Calculated properties

[HSE06] LiSrZnF6 (P312), +1.5% biaxial strain in the (0001) plane, other dimensions held: density of states within about 0.2 eV of the Fermi level = 0.945 states/eV per atom, energy relative to the unstrained cell = 2.333 meV/atom, mean in-plane stress, positive in tension = 1.720 GPa